Task: estimate the r2SCAN+rVV10 result for the reaction MoF6 → MoF5(Cl)* + F* (in which the surface's Si-Cl bond parts, with what it took from the surface in brackets) on β-Si3N4(0001) with 6.0 Cl and 6.0 NH per nm² (1.50 nm² cell).
Answer: F–Si separation at the saddle point for the bond that forms 1.91 Å, Si–Cl separation at the saddle point for the bond that breaks 2.49 Å, lower limit of the transition-state imaginary frequency 96 cm^-1 and zero-point vibrational energy (ZPVE) correction to the transition-state energy vs separated reactants 0.04 eV